Simulation summary

- V4AuAlC2 in P-6m2, No. 187: GGA-PBEsol second-order elastic constant C33 349.1 GPa, second-order elastic constant C44 115.2 GPa, Poisson's ratio from the Hill-averaged bulk and shear moduli 0.248, polycrystalline longitudinal sound velocity 6.787 km s⁻¹, transverse sound velocity vt of the polycrystalline aggregate 3.930 km s⁻¹, Debye temperature ΘD from the average sound velocity 568.7 K
- Rb2AsCl5 in I4mm, No. 107: GGA-PBEsol second-order elastic constant C33 19.55 GPa, second-order elastic constant C44 7.83 GPa, Poisson's ratio from the Hill-averaged bulk and shear moduli 0.257, polycrystalline longitudinal sound velocity 2.704 km s⁻¹, transverse sound velocity vt of the polycrystalline aggregate 1.545 km s⁻¹, Debye temperature ΘD from the average sound velocity 163.5 K
- CdGa2S4 in P-42m: GGA-PBEsol second-order elastic constant C33 63.02 GPa, second-order elastic constant C44 26.63 GPa, Poisson's ratio from the Hill-averaged bulk and shear moduli 0.292, polycrystalline longitudinal sound velocity 4.403 km s⁻¹, transverse sound velocity vt of the polycrystalline aggregate 2.385 km s⁻¹, Debye temperature ΘD from the average sound velocity 282.1 K [expt.: CdGa2S4 (phase not stated): Debye temperature = 373 K (80 K, calorimetric, effective value from heat capacity at the stated temperature)]
- NaSnAs in P3m1: LDA second-order elastic constant C33 39.29 GPa, second-order elastic constant C44 11.18 GPa, Poisson's ratio from the Hill-averaged bulk and shear moduli 0.267, polycrystalline longitudinal sound velocity 3.461 km s⁻¹, transverse sound velocity vt of the polycrystalline aggregate 1.952 km s⁻¹, Debye temperature ΘD from the average sound velocity 217.3 K
- ordered Ga0.5Al0.5P0.5Sb0.5 in P3m1, No. 156: GGA-PBEsol second-order elastic constant C33 139.8 GPa, second-order elastic constant C44 28.67 GPa, Poisson's ratio from the Hill-averaged bulk and shear moduli 0.266, Vickers hardness (empirical model) 5.555 GPa, polycrystalline longitudinal sound velocity 5.193 km s⁻¹, transverse sound velocity vt of the polycrystalline aggregate 2.934 km s⁻¹
- RhIn2 in I4/mcm, No. 140: r²SCAN (remark: doubtful) second-order elastic constant C33 226.1 GPa, second-order elastic constant C44 42.42 GPa, maximum zone-centre vibrational frequency of the computational cell 232.2 cm⁻¹, Poisson's ratio from the Hill-averaged bulk and shear moduli 0.305, polycrystalline longitudinal sound velocity 4.446 km s⁻¹, transverse sound velocity vt of the polycrystalline aggregate 2.354 km s⁻¹
- HfNiAs in P63/mmc, No. 194: r²SCAN second-order elastic constant C33 221.8 GPa, second-order elastic constant C44 84.50 GPa, Poisson's ratio from the Hill-averaged bulk and shear moduli 0.307, polycrystalline longitudinal sound velocity 4.957 km s⁻¹, transverse sound velocity vt of the polycrystalline aggregate 2.616 km s⁻¹, Debye temperature ΘD from the average sound velocity 348.6 K
- Hf2TiRh9 in P-3m1, No. 164: GGA-PBEsol second-order elastic constant C33 483.5 GPa, second-order elastic constant C44 115.9 GPa, Poisson's ratio from the Hill-averaged bulk and shear moduli 0.276, polycrystalline longitudinal sound velocity 5.781 km s⁻¹, transverse sound velocity vt of the polycrystalline aggregate 3.217 km s⁻¹, Debye temperature ΘD from the average sound velocity 438.1 K
- ordered Zr0.5Ti1.5OS in P3m1, No. 156: GGA-PBEsol second-order elastic constant C33 277.9 GPa, second-order elastic constant C44 117.7 GPa, Poisson's ratio from the Hill-averaged bulk and shear moduli 0.311, polycrystalline longitudinal sound velocity 7.199 km s⁻¹, transverse sound velocity vt of the polycrystalline aggregate 3.773 km s⁻¹, Debye temperature ΘD from the average sound velocity 542.2 K
- MgTlO6Br in P312, No. 149: GGA-PBEsol second-order elastic constant C33 170.2 GPa, second-order elastic constant C44 26.90 GPa, Poisson's ratio from the Hill-averaged bulk and shear moduli 0.338, polycrystalline longitudinal sound velocity 5.215 km s⁻¹, transverse sound velocity vt of the polycrystalline aggregate 2.582 km s⁻¹, Debye temperature ΘD from the average sound velocity 381.2 K
- AgLaCoAl2 in P4/mmm: GGA-PBEsol second-order elastic constant C33 210.6 GPa, second-order elastic constant C44 11.94 GPa, Poisson's ratio from the Hill-averaged bulk and shear moduli 0.321
- Ba2AuO2Br in R-3m, No. 166: BEEF-vdW second-order elastic constant C33 58.06 GPa, second-order elastic constant C44 11.10 GPa, Poisson's ratio from the Hill-averaged bulk and shear moduli 0.339, polycrystalline longitudinal sound velocity 3.109 km s⁻¹, transverse sound velocity vt of the polycrystalline aggregate 1.536 km s⁻¹, Debye temperature ΘD from the average sound velocity 168.4 K
- Ti5Ru4Al in P4/mmm, No. 123: GGA-PBEsol second-order elastic constant C33 259.3 GPa, second-order elastic constant C44 96.80 GPa, Poisson's ratio from the Hill-averaged bulk and shear moduli 0.290, polycrystalline longitudinal sound velocity 6.504 km s⁻¹, transverse sound velocity vt of the polycrystalline aggregate 3.539 km s⁻¹, Debye temperature ΘD from the average sound velocity 482.7 K
- LuCoBN in P4/nmm, No. 129: GGA-PBEsol second-order elastic constant C33 428.1 GPa, second-order elastic constant C44 126.3 GPa, Poisson's ratio from the Hill-averaged bulk and shear moduli 0.258, polycrystalline longitudinal sound velocity 6.180 km s⁻¹, transverse sound velocity vt of the polycrystalline aggregate 3.529 km s⁻¹, Debye temperature ΘD from the average sound velocity 533.5 K
- Ca2PdAl3 in R-3m, No. 166: GGA-PBEsol second-order elastic constant C33 149.1 GPa, second-order elastic constant C44 48.38 GPa, Drude ħω_p (rms average over x, y and z) 5.126 eV, intraband plasma frequency ωp (E ∥ ab) 5.264 eV, c-axis Drude plasma frequency 4.838 eV, product of resistivity and electron mean free path, averaged over directions 12.55 10⁻¹⁶ Ω m²
- Sr2Ir2GaSn in P4mm, No. 99: GGA-PBEsol second-order elastic constant C33 60.02 GPa, second-order elastic constant C44 25.12 GPa, Drude ħω_p (rms average over x, y and z) 2.991 eV, intraband plasma frequency ωp (E ∥ ab) 3.037 eV, c-axis Drude plasma frequency 2.895 eV, product of resistivity and electron mean free path, averaged over directions 22.14 10⁻¹⁶ Ω m²